Calculated properties

| compound | symmetry | method | remark | result |
|---|---|---|---|---|
| tetragonal V3Mn4Co | #123 | r2SCAN meta-GGA | - | modulus of elasticity in shear 89.8 GPa; modulus of elasticity in tension 214 GPa; Poisson's ratio (μ) 0.19; crystal density 7.04 g/cm3; bulk modulus 114 GPa; universal elastic anisotropy index 0.01 |
| LaYPt4Ge4 | P4mm | r2SCAN meta-GGA | - | intraband plasma frequency 4.58 eV; root-mean-square Fermi velocity 5.49 ×10⁵ m/s; ρ_0λ product 13.7 ×10⁻¹⁶ Ω m²; smallest principal plasma frequency 2.39 eV; max. plasma freq. 5.35 eV; resistivity × MFP along the best axis 10.2 ×10⁻¹⁶ Ω m² |
| orthorhombic LiTmO2 (lithium thulium oxide) | #62 | r2SCAN meta-GGA | 4f levels left out | distance to the convex hull 0.0 meV atom⁻¹; crystal density 7.35 g/cm3 |
| Sc6RhAs2 | P-62m | r2SCAN meta-GGA | - | Sc 3d contribution to N(E_F) in states per eV per Sc atom 0.61; Rh 4d contribution to N(E_F) in states per eV per Rh atom 0.18; As 4s contribution to N(E_F) in states per eV per As atom 0.008; As 4p contribution to N(E_F) in states per eV per As atom 0.048 |
| rhombohedral Li3TaSeS3 | #160 | r2SCAN+rVV10 | - | magnitude of e²qQ/h at the Ta site 167 MHz; position of the highest-frequency peak in the tantalum NQR spectrum 35.8 MHz; Se-site V_zz -2.66 ×10²¹ V/m²; (V_xx − V_yy)/V_zz at the Se site 0.00; S-site V_zz -1.65 ×10²¹ V/m²; (V_xx − V_yy)/V_zz at the S site 0.04 |
| Pd5AgBi2 | I4/mmm | r2SCAN meta-GGA | - | Ag-site V_zz 3.90 ×10²¹ V/m²; (V_xx − V_yy)/V_zz at the Ag site 0.00; Bi-site V_zz -6.64 ×10²¹ V/m²; (V_xx − V_yy)/V_zz at the Bi site 0.00; magnitude of e²qQ/h at the Bi site 67.8 MHz; position of the highest-frequency peak in the bismuth NQR spectrum 11.3 MHz |
| Ge2TeS | P21/m | r2SCAN meta-GGA | - | modulus of elasticity in shear 16.5 GPa; modulus of elasticity in tension 39.6 GPa; Poisson's ratio (μ) 0.20; crystal density 5.01 g/cm3; bulk modulus 17.8 GPa; universal elastic anisotropy index 3.9 |
| orthorhombic CaPdAl3 | #62 | r2SCAN meta-GGA | - | Ca-site V_zz 2.11 ×10²¹ V/m²; (V_xx − V_yy)/V_zz at the Ca site 0.42; magnitude of e²qQ/h at the Ca site 2.08 MHz; position of the highest-frequency peak in the calcium NQR spectrum 0.439 MHz; Pd-site V_zz -2.34 ×10²¹ V/m²; (V_xx − V_yy)/V_zz at the Pd site 0.64 |
| triclinic C18H11IN2O | #2 | r2SCAN+rVV10 | - | magnitude of e²qQ/h at the I site 1806 MHz; position of the highest-frequency peak in the iodine NQR spectrum 541 MHz |
| ZrCrB | P4/nmm | r2SCAN meta-GGA | - | interband contribution to ε_2 at 3 eV 18; interband contribution to ε_2 at 5 eV 9.4 |
| tetragonal Pd5TlTe | #123 | r2SCAN meta-GGA | - | ħω_p (intraband, unscreened) 3.52 eV; smallest principal Drude plasma energy ħω_p 3.44 eV; quasi-static Q_LSPR (−ε_1/ε_2) at 633 nm 0.50; solar absorptance of an opaque sample 38 %; visible transmittance T_vis at a film thickness of 10 nm 24 %; spectral width of the hyperbolic regime 0.00 eV |
| Heusler Ru2HfSn | #225 | r2SCAN meta-GGA | - | d_NN(Ru–Hf) 2.77 Å; d_NN(Ru–Sn) 2.77 Å |
| monoclinic V3Al2 | #15 | r2SCAN meta-GGA | - | average V Bader charge 0.10 e; average Al Bader charge -0.15 e |
| Sc5Ni9Si7 | P-6 | r2SCAN meta-GGA | - | R at λ = 450 nm 48 %; R at λ = 550 nm 52 %; R at λ = 633 nm 53 %; R at λ = 650 nm 53 % |
| cubic TiRuTe | #216 | HSE06 hybrid DFT | - | calculated E_g 1.67 eV |
| triclinic PtRhF6 | #2 | r2SCAN shifted to the HSE06 gap | - | refractive index in the long-wavelength limit 2.14; ε_∞ 4.58; n(589 nm) 2.36; long-wavelength birefringence 0.132; Δn at 589 nm 0.194; direct absorption onset at α = 1 μm⁻¹ 2.33 eV |